First-principles data

Task: estimate the HSE06 result for V_O near an interface of Hf0.5Zr0.5O2/SiO2/Si(001) (1.1 Å into the amorphous Hf0.5Zr0.5O2 from interface 2, the first interface of SiO2 with Hf0.5Zr0.5O2, at a site bonded to 1 Hf + 2 Zr, Fermi level at the VBM of Si, against O2 molecules) (remark: one site in one model; not checked against measurements).
Answer: formation energy (charge +1) 5.62 eV and formation energy (charge 0) 6.56 eV

Q: What does HSE06 give for a Ge vacancy near the SiO2/Si0.75Ge0.25(110) interface (Si0.75Ge0.25 strained to Si) (interface 1, 6.8 Å on the Si0.75Ge0.25 side, 1 Ge + 3 Si coordination at the site, E_F = E_V of Si0.75Ge0.25, vs. Ge) (remark: one site in one model; the defect moves or rebonds away from this site; not checked against measurements)?
A: The formation energy (charge -3) is 5.99 eV.